Calculations on Co5InAl4 in P4/mmm with PBEsol yield a lowest zone-center optical phonon frequency (negative if imaginary) of 88.14 cm^-1.